Computed values

| formula | space group | method | result |
|---|---|---|---|
| tetragonal lithium indium bismuth sulfide (LiIn₂BiS₂) | #119 | r2SCAN meta-GGA | elastic stiffness coefficient c33 34.38 GPa; elastic stiffness coefficient c44 21.19 GPa; VRH Poisson's ratio 0.311; polycrystalline longitudinal elastic wave velocity vl 3.340 km s⁻¹; transverse elastic wave velocity in the polycrystal 1.749 km s⁻¹; Debye temperature from elastic wave velocities 193.4 K |
| tetragonal magnesium zirconium arsenide (MgZr₂As₂) | #127 | DFT (PBEsol) | elastic stiffness coefficient c33 222.9 GPa; elastic stiffness coefficient c44 83.96 GPa; VRH Poisson's ratio 0.296 |
| rhombohedral Mg-Co-Ga compound MgCo₄Ga₃ | #166 | r2SCAN meta-GGA | elastic stiffness coefficient c33 351.7 GPa; elastic stiffness coefficient c44 93.46 GPa; VRH Poisson's ratio 0.252; polycrystalline longitudinal elastic wave velocity vl 6.200 km s⁻¹; transverse elastic wave velocity in the polycrystal 3.570 km s⁻¹; Debye temperature from elastic wave velocities 518.8 K |
| tetragonal titanium vanadium germanide (Ti₄VGe₃) | #140 | DFT (PBEsol) | elastic stiffness coefficient c33 277.9 GPa; elastic stiffness coefficient c44 57.25 GPa; VRH Poisson's ratio 0.270; polycrystalline longitudinal elastic wave velocity vl 6.471 km s⁻¹; transverse elastic wave velocity in the polycrystal 3.631 km s⁻¹; Debye temperature from elastic wave velocities 487.6 K |